First-principles data

1. Pd13B2 (P-1), (10-2) surface: DFT-r2SCAN workfunction 4.77 eV
2. LiAg5Cd4 (P-1), (001) surface: DFT-r2SCAN workfunction 4.05 eV
3. Pd4Ag(01-12) surface (R-3m): DFT-r2SCAN workfunction 4.89 eV
4. Sr3Nb2O7(110) surface (I4/mmm): DFT-r2SCAN workfunction 2.55 eV
5. NdCoAsH(102) surface (P4/nmm): DFT-r2SCAN workfunction 3.76 eV
6. CoNi3Si4(001) surface (P2_1/m), no spin: DFT-r2SCAN workfunction 4.59 eV
7. ZrCuSiP (P4/nmm), (112) surface: DFT-r2SCAN workfunction 4.43 eV
8. Zr2Co2Zn(201) surface (P4/mbm): DFT-r2SCAN workfunction 4.02 eV